monoclinic TiSnPtTe6 (Cm, #8), -3.6% isotropic strain within the (010) plane by PBEsol+DMFT -> calculated bandgap energy 0.00 eV
SrIr4P3 (P4/mmm) by optB86b-vdW -> calculated bandgap energy 0.00 eV
triclinic C4H12F4O2S2Pb2 (P-1, #2), at 4.5 GPa by r2SCAN -> calculated bandgap energy 4.22 eV
triclinic C18H4Cl4As4S4 (P-1, #2), +3% strain along [001], no Poisson relaxation by HSE12s+SOC -> calculated bandgap energy 1.43 eV
hexagonal RhCo5 (P-62m, #189) by HSE12 (remark: doubtful: it relaxed to a cell whose proportions differ from the given one's by over 8%) -> calculated bandgap energy 0.00 eV
monoclinic CaCuO2 (P21/m, #11), at 2 GPa by PBEsol+DMFT -> calculated bandgap energy 2.29 eV; vs experimental value: CaCuO2 (P4/mmm) at ambient pressure: band gap = 1.5 eV
monoclinic InAl4BP6 (Cm, #8) by MN15 -> calculated bandgap energy 2.99 eV
LiNCO (Cmcm) by HSE06+D3 -> calculated bandgap energy 6.77 eV
h-BN, (0001) plane strained biaxially by -4.5%, remaining dimensions unchanged by HSE06@PBE -> calculated bandgap energy 5.25 eV; vs experimental value: unstrained BN (hexagonal, P63/mmc): band gap = 5.9 eV (direct)
C9H9ClO3 (P21), at 2 GPa by HSE06+D3(BJ) -> calculated bandgap energy 4.16 eV
hexagonal Mg7Li (P-6m2, #187) by HSE06 -> calculated bandgap energy 0.00 eV
monoclinic TaNbAsBi (Cm, #8) by r2SCAN -> calculated bandgap energy 0.00 eV
tetragonal UIr2Ge2 (I4/mmm, #139), +1% isotropic strain within the (001) plane by v2-sregTM (remark: not the ground state) -> calculated bandgap energy 0.00 eV
rhombohedral CoAgAu5 (R3m, #160) by PBEsol -> calculated bandgap energy 0.00 eV
rhombohedral KBa2O6I (R-3, #148), +1.6% strain along [11-20], no Poisson relaxation by r2SCAN -> calculated bandgap energy 3.58 eV
NaCuI6 (P-1), on the lattice of NaAuI6 by PBEsol -> calculated bandgap energy 0.30 eV